Within r2SCAN, BaInSn (space group P3m1) is found to have a states at the Fermi level per eV per atom of its element (Ba 5d) of 0.55, a states at the Fermi level per eV per atom of its element (In 5s) of 0.044, a states at the Fermi level per eV per atom of its element (In 5p) of 0.30, a states at the Fermi level per eV per atom of its element (Sn 5s) of 0.014 and a states at the Fermi level per eV per atom of its element (Sn 5p) of 0.29.
Within r2SCAN+rVV10, C15H8BrCl2FO (space group Pc, #7) is found to have a quadrupole coupling size (Br) of 578 MHz, a highest NQR line (Br) of 290 MHz, a field gradient Vzz (F) of 27.9 ×10²¹ V/m² and a field gradient's asymmetry (F) of 0.19.
Within r2SCAN, Ba5La3Ga4O16 (space group P1, #1) is found to have a mean Bader basin volume (Ba) of 23.5 Å³, a mean Bader basin volume (La) of 18.0 Å³, a mean Bader basin volume (Ga) of 8.6 Å³ and a mean Bader basin volume (O) of 14.9 Å³.
Pt6GaSn (space group I-42m, #121) was studied in r2SCAN, where its electrons per atom (filled shells, Sn 5s) equals 1.4, its band centre from the Fermi level (filled shells, Sn 5s) equals -8.17 eV, its electrons per atom (filled shells, Sn 5p) equals 2.4 and its band centre from the Fermi level (filled shells, Sn 5p) equals -5.47 eV.
Within r2SCAN, V5Mo4Fe (space group P4/mmm, #123) is found to have an electrons per atom (filled shells, V 3d) of 3.9, a band centre from the Fermi level (filled shells, V 3d) of -1.78 eV, an electrons per atom (filled shells, Mo 4d) of 5.4, a band centre from the Fermi level (filled shells, Mo 4d) of -2.25 eV, an electrons per atom (filled shells, Fe 3d) of 6.7 and a band centre from the Fermi level (filled shells, Fe 3d) of -2.82 eV.
Within r2SCAN+rVV10, C24H26N6O4 (space group P-1, #2) is found to have a mean Bader charge (C) of 0.41 e, a mean Bader charge (H) of 0.11 e, a mean Bader charge (O) of -1.26 e and a mean Bader charge (N) of -1.29 e.
Sr8In (space group I4/mmm) was studied in r2SCAN, where its interband ε2 (3 eV) equals 3.6 and its interband ε2 (5 eV) equals 1.6.
Within r2SCAN+rVV10, GeIrSe4 (space group C2/m) is found to have a permittivity at 633 nm (ε1) of 13 and a permittivity at 633 nm (ε2) of 7.2.